MoF6 on the unpassivated (111) face of bixbyite-phase Y2O3, coverage 0.52 per nm², reacted: split into MoF5 (on O and Y) and F (on Y), 1 Mo-F bond opened
functional: HSE06-D3//r2SCAN+rVV10
remark: not checked against measurements; other products may be lower
reactive adsorption energy from the gas (negative if exothermic): -3.81 eV

ZrCl4 adsorbed on bare amorphous Al2O3, coverage 0.90 per nm², reacted: split into ZrCl3 (on Al and O) and Cl (on Al), 1 Zr-Cl bond opened
functional: ωB97M-V//r2SCAN+rVV10
remark: not checked against measurements; one small patch, and a learned potential made the glass; other products may be lower
reactive adsorption energy from the gas (negative if exothermic): -3.30 eV

ClF3 on GaN(0001) with 75% of top Ga sites capped by NH2 and 25% by NH3, coverage 0.95 per nm², reacted: split into F2Cl (unbound) and F (on N), 1 Cl-F bond opened
functional: RPBE-D3//r2SCAN+rVV10
remark: not checked against measurements; the slab has an unscreened polarization field; other products may be lower
reactive adsorption energy from the gas (negative if exothermic): -2.13 eV

H2O2 adsorbate on the clean (111) surface of aluminum, coverage 0.91 per nm², reacted: split into OH2 (on Al) and O (on Al), 1 O-O and 1 O-H bonds opened and 1 O-H bond formed
functional: rev-vdW-DF2
remark: the same calculation in r2SCAN+rVV10 missed its lab check
reactive adsorption energy from the gas (negative if exothermic): -6.03 eV

SiMe3(NMe2) adsorbed on fluorinated rutile SnO2(110), with 4.7 terminal F and 4.7 bridging F per nm², coverage 0.78 per nm², reacted: its Si on 2 F, rearranged, and in the adsorbate 1 Si-C bond opened and 1 C-N bond formed
functional: r2SCAN+rVV10
remark: not checked against measurements; electrons probably enter the slab's conduction band, so it's sensitive to the cell and method; depends on the slab's thickness; other products may be lower
reactive adsorption energy from the gas (negative if exothermic): -2.34 eV

WCl5 adsorbed on a free monolayer of MoS2, with one top S in 16 missing, coverage 0.72 per nm², reacted: split into WCl4 (unbound) and Cl (on Mo), 1 W-Cl bond opened
functional: RPBE-D3//r2SCAN+rVV10
remark: not checked against measurements; other products may be lower
reactive adsorption energy from the gas (negative if exothermic): -0.54 eV

CO on the α-cristobalite SiO2(101) facet with 4.9 NH2 moieties per nm², coverage 0.61 per nm², reacted: CH2NO (with NH2 from the surface, on Si)
functional: ωB97M-V//r2SCAN+rVV10
remark: not checked against measurements; the surface is metastable, as it has a lower form; other products may be lower
reactive adsorption energy from the gas (negative if exothermic): -0.30 eV

SiH3NMe2 adsorbate on the bare Cu(110) surface, coverage 0.93 per nm², reacted: split into SiC2H8N (on Cu) and H (on Cu), 1 Si-H bond opened
functional: vdW-DF2
remark: the same calculation in r2SCAN+rVV10 missed its lab check; other products may be lower
reactive adsorption energy from the gas (negative if exothermic): -0.51 eV

trisilylamine adsorbed on fluorinated anatase TiO2(101), with 5.2 terminal F and 5.2 bridging F per nm², coverage 0.86 per nm², reacted: split into Si3NH7F (with F from the surface, on F) and H2 (unbound), 2 Si-H bonds opened and 1 H-H bond formed
functional: r2SCAN+rVV10
remark: not checked against measurements; electrons probably enter the slab's conduction band, so it's sensitive to the cell and method; other products may be lower
reactive adsorption energy from the gas (negative if exothermic): -1.30 eV

SiMe4 adsorbed on fluorinated bixbyite In2O3(111), with 3.4 bridging F per nm², coverage 0.56 per nm², reacted: split into SiC3H9 (on O) and CH3 (on O), 1 Si-C bond opened
functional: RPBE-D3//r2SCAN+rVV10
remark: not checked against measurements; electrons probably enter the slab's conduction band, so it's sensitive to the cell and method; other products may be lower
reactive adsorption energy from the gas (negative if exothermic): -0.39 eV

PH3 adsorbed on bare tetragonal W2N(001), of the β-Mo2N type, coverage 0.68 per nm², reacted: split into P (on W) and 3 × H (on W), 3 P-H bonds opened
functional: rev-vdW-DF2
remark: the same calculation in r2SCAN+rVV10 missed its lab check; the surface is metastable, as it has a lower form; other products may be lower
reactive adsorption energy from the gas (negative if exothermic): -3.48 eV

ZrCl4 on the bare Si(111) (2×2) adatom–rest-atom surface, coverage 0.65 per nm², reacted: split into ZrCl3 (on Si) and Cl (on Si), 1 Zr-Cl bond opened
functional: RPBE-D3//r2SCAN+rVV10
remark: the same calculation in r2SCAN+rVV10 missed its lab check; other products may be lower
reactive adsorption energy from the gas (negative if exothermic): -1.46 eV

C2H6(ads) on bare β-phase Si3N4(0001), coverage 0.67 per nm², reacted: split into C2H5 (on Si) and H (on N), 1 C-H bond opened
functional: HSE06-D3//r2SCAN+rVV10
remark: not checked against measurements; the surface is metastable, as it has a lower form; other products may be lower
reactive adsorption energy from the gas (negative if exothermic): -2.12 eV

F2 adsorbed on a free monolayer of WS2, coverage 0.72 per nm², reacted: split into 2 × F (on S), 1 F-F bond opened
functional: HSE06-D3//r2SCAN+rVV10
remark: not checked against measurements; other products may be lower
reactive adsorption energy from the gas (negative if exothermic): -1.53 eV

Si2H6 adsorbed on bare TiN(111), ending in Ti, coverage 1.08 per nm², reacted: split into Si2H3 (on Ti) and 3 × H (on Ti), 3 Si-H bonds opened
functional: r2SCAN+rVV10
remark: this method missed its lab check; the slab's magnetism is unchecked; the slab's magnetism is probably much exaggerated; other products may be lower
reactive adsorption energy from the gas (negative if exothermic): -7.44 eV

HBr adsorbed on zinc-blende ZnS(110), with one H2S for each top Zn, a third of them split into SH and H, coverage 0.82 per nm², reacted: split into Br (on Zn) and H (on S), 1 Br-H bond opened
functional: r2SCAN+rVV10
remark: not checked against measurements; other products may be lower
reactive adsorption energy from the gas (negative if exothermic): -0.70 eV

BCl3 on GaAs(110) with every top Ga capped by one OH and every top As capped by one H, coverage 0.74 per nm², reacted: split into BOHCl2 (with OH from the surface, unbound) and Cl (on Ga), 1 B-Cl bond opened
functional: rev-vdW-DF2//r2SCAN+rVV10
remark: not checked against measurements; the surface is metastable, as it has a lower form; other products may be lower
reactive adsorption energy from the gas (negative if exothermic): -2.18 eV

SiMeCl3 adsorbed on bare monoclinic ZrO2(-111), coverage 0.75 per nm², reacted: split into SiCH3Cl2 (on O and Zr) and Cl (on Zr), 1 Si-Cl bond opened
functional: HSE06-D3//r2SCAN+rVV10
remark: not checked against measurements; other products may be lower
reactive adsorption energy from the gas (negative if exothermic): -3.16 eV

W(CO)6 adsorbed on the W(110)(2×1)-O surface with O in threefold hollows at 1/2 ML, coverage 0.88 per nm², reacted: split into WC5O5 (on W) and CO (on W), 1 W-C bond opened
functional: r2SCAN+rVV10
remark: not checked against measurements; other products may be lower
reactive adsorption energy from the gas (negative if exothermic): -1.39 eV

AsH3 adsorbed on bare Ni(111), coverage 1.20 per nm², reacted: split into As (on Ni) and 3 × H (on Ni), 3 As-H bonds opened
functional: RPBE
remark: the same calculation in r2SCAN+rVV10 missed its lab check; other products may be lower
reactive adsorption energy from the gas (negative if exothermic): -2.71 eV

HfCp(NMe2)3 adsorbed on hydroxylated β-Ga2O3(010), with 5.8 terminal OH and 5.8 bridging OH per nm², coverage 0.73 per nm², reacted: HfC11H25N3 (with H2 from the surface, on O)
functional: ωB97M-V//r2SCAN+rVV10
remark: not checked against measurements; other products may be lower
reactive adsorption energy from the gas (negative if exothermic): -2.73 eV

Sn(NMe2)4 adsorbed on aminated monoclinic HfO2(001), with 3.8 bridging NH2 and 3.8 bridging OH per nm², coverage 0.95 per nm², reacted: SnC8H25N4 (with H from the surface, on Hf and N)
functional: rev-vdW-DF2//r2SCAN+rVV10
remark: not checked against measurements; the surface is metastable, as it has a lower form; other products may be lower
reactive adsorption energy from the gas (negative if exothermic): -1.11 eV

O2 adsorbed on H-terminated 4H-SiC(000-1), with one H on each top C atom, coverage 1.02 per nm², reacted: O2H (with H from the surface, on C)
functional: RPBE-D3//r2SCAN+rVV10
remark: not checked against measurements; other products may be lower
reactive adsorption energy from the gas (negative if exothermic): -0.17 eV

BCl3 on the clean WC(0001) surface, W-terminated, coverage 1.14 per nm², reacted: split into BCl2 (on W) and Cl (on W), 1 B-Cl bond opened
functional: vdW-DF2
remark: the same calculation in r2SCAN+rVV10 missed its lab check; other products may be lower
reactive adsorption energy from the gas (negative if exothermic): -2.01 eV

SiH3(NiPr2) adsorbate on the clean (0001) surface of titanium, coverage 0.84 per nm², reacted: split into SiC6H14N (on Ti) and 3 × H (on Ti), 3 Si-H bonds opened
functional: r2SCAN+rVV10
remark: this method missed its lab check; the slab's magnetism is unchecked; the slab's magnetism is probably much exaggerated; other products may be lower
reactive adsorption energy from the gas (negative if exothermic): -5.07 eV

RuCp2 adsorbed on bare Rh(111), coverage 1.01 per nm², reacted: split into RuC5H5 (on Rh) and C5H5 (on Rh), 5 Ru-C bonds opened
functional: r2SCAN+rVV10
remark: this method missed its lab check; other products may be lower
reactive adsorption energy from the gas (negative if exothermic): -3.13 eV